First-principles data

hydroxylated w-ZnO(0001) with a bridging OH coverage of 5.6 nm⁻², surface Zn atom (bonded to 4 O; 1.2 Å below the adsorbate-free surface's top heavy atom; one of 3 alike) beside the adsorbed product of the step O-H* + WF6 → O-WF5* + HF, surface concentration Γ = 0.92 nm⁻²
functional: HSE06 ΔSCF on r2SCAN+rVV10 geometries
remark: its lab check passed, but had no case like this; the slab has an unscreened polarization field; the slab's own field lowers the top's lines by roughly 0.2 eV against the substrate's; the product may have lower forms
core-level Zn 2p3/2 binding-energy shift (relative to the substrate's own line): 0.63 eV

bare amorphous InGaZnO4, surface Zn atom (bonded to 3 O, and to O of the adsorbate; 1.6 Å below the adsorbate-free surface's top heavy atom) beside reacted acetic acid (split into C2H3O2 (on In and Zn) and H (on O)), coverage 0.86 per nm²
functional: PBEsol ΔSCF on r2SCAN+rVV10 geometries
remark: its lab check passed, but had no case like this; one small patch, and a learned potential made the glass; other products may be lower
core-level Zn 2p3/2 binding-energy shift (relative to the substrate's own line): 0.52 eV